{"compound": "RhRuLaSiP", "space_group": "No. 5", "method": "RPA@r2SCAN", "energy of mixing ΔE_mix (reference states: LaRu2SiP and LaRh2SiP, both in space group I4mm) [meV per atom]": -8.372}